Computed values

Q: What does r2SCAN+rVV10 give for AgInS2 (Pna21)?
A: The formation energy is -0.55 eV/atom.